DFT results

r2SCAN+rVV10 gives a sheet of Ge2SeTe an ionisation energy of 4.33 eV.
PBEsol predicts that an atomically thin sheet of chromium molybdenum oxide (CrMoO6) (-1% equibiaxial in-plane strain) (remark: doubtful) has an ionisation energy of 8.55 eV.